Calculated properties

crystal	case	theory	Ba-S distance [Å]
gaseous BaS⁺	doublet, cation of: barium monosulfide	ωB97X-D3(BJ)	2.655